Simulation summary

Crystal, Symmetry, Theory, Result
Gd2HfO5, C2/c, r2SCAN meta-GGA, "electrons per atom (filled shells, O 2p) 4.9; band centre from the valence band top (filled shells, O 2p) -1.71 eV"
trigonal BaCaMn2Cl8, "P-3, trigonal", r2SCAN+U+rVV10 shifted to the HSE06 gap, onset of direct absorption at 1 per μm 5.61 eV; computed onset above band gap 0.16 eV; onset of direct absorption at 10 per μm 6.48 eV; direct absorption at 589 nm 0.00 per μm; efficiency of an ideal solar cell 0.5 μm thick by direct absorption 0.0 %
orthorhombic La5RuTe2, "Pbam, orthorhombic", r2SCAN+rVV10, "electrons per atom (filled shells, La 5d) 2.3; band centre from the Fermi level (filled shells, La 5d) -1.90 eV; electrons per atom (filled shells, La 4f) 0.2; band centre from the Fermi level (filled shells, La 4f) -1.71 eV; electrons per atom (filled shells, Ru 4d) 7.2; band centre from the Fermi level (filled shells, Ru 4d) -2.31 eV"
Sc6SiSe2S3, C2/m, r2SCAN meta-GGA, mean interband ε2 from 800 to 2500 nm 15
FeCo5Ni2, I4/mmm, r2SCAN meta-GGA, log moment slope with log volume 0.58; hydrostatic bulk modulus 202 GPa
orthorhombic Y2ScRu, "Pnma, orthorhombic", r2SCAN meta-GGA, mean Bader basin volume (Y) 20.7 Å³; mean Bader basin volume (Sc) 18.8 Å³; mean Bader basin volume (Ru) 40.0 Å³
orthorhombic TiCoP, "Pnma, orthorhombic", r2SCAN meta-GGA, shear modulus 142 GPa; Young's modulus 352 GPa; Poisson ratio 0.24; density 6.36 g/cm³; hydrostatic bulk modulus 226 GPa; universal anisotropy index 0.07
monoclinic Ca3PuTi4O12, "Pm, monoclinic", r2SCAN+U, magnetic moment 0.20 μB per atom